First-principles data

According to LDA, wurtzite gallium monoarsenide (P6₃mc) (biaxial ε∥ = +3%, (112̄0) plane) has a lowest ω_opt(Γ) (< 0 if imaginary) of 59.10 cm-1. According to LDA, silicon(IV) oxide (C2) has a lowest ω_opt(Γ) (< 0 if imaginary) of 42.57 cm-1. At the MACE-MPA-0 (machine-learned potential) level, L12 MnNi₃ (biaxial ε∥ = +1.6%, (001) plane) shows a lowest ω_opt(Γ) (< 0 if imaginary) of 179.4 cm-1. At the PBEsol level, BaMg₄Ga₂Si (barium magnesium gallium silicide) (P4/mmm) shows a lowest ω_opt(Γ) (< 0 if imaginary) of 85.28 cm-1. At the MACE-MPA-0+D3(BJ) (machine-learned potential) level, Cu2CdGeTe4 (I-42m) (at 0.5 GPa) shows a lowest ω_opt(Γ) (< 0 if imaginary) of 37.48 cm-1. At the PBEsol level, LaRh₂GeP (I4mm) shows a lowest ω_opt(Γ) (< 0 if imaginary) of 121.9 cm-1, a basal-plane ρe-ph at 300 K of 53.07 μΩ cm, a ρph(300 K) along c of 25.56 μΩ cm, a λep of 0.522 and an electron mean free path (EMFP) at 300 K of 4.810 nm. According to HSE06, LaZrAs₂ (lanthanum zirconium arsenide) (R3̄m) has a lowest ω_opt(Γ) (< 0 if imaginary) of 116.3 cm-1. According to r2SCAN, the La-Mg-Ga compound La₄Mg₃Ga (R3̄m) has a lowest ω_opt(Γ) (< 0 if imaginary) of 61.31 cm-1. According to PBEsol, Sc2GeSe (R-3m) (+2.25% shear strain between [0001] and [1-100]) has a lowest ω_opt(Γ) (< 0 if imaginary) of 149.3 cm-1. At the HSE06 level, the Mo-Co compound Mo₃Co (Pm3̄n) (keeping the Mo₃Al lattice) (remark: doubtful) shows a lowest ω_opt(Γ) (< 0 if imaginary) of -231.1 cm-1. At the r2SCAN level, HgTe (F-43m) (+1.5% biaxial strain in the (110) plane) shows a lowest ω_opt(Γ) (< 0 if imaginary) of 94.22 cm-1. At the r2SCAN level, 2H delafossite silver aluminium oxide (uniaxial strain ∥ [0001]: +2%) shows a lowest ω_opt(Γ) (< 0 if imaginary) of 56.55 cm-1, an orientationally averaged electronic relative permittivity εr,∞ of 5.405, a long-wavelength index of refraction (isotropic average) of 2.325 and a ne − no of -0.029.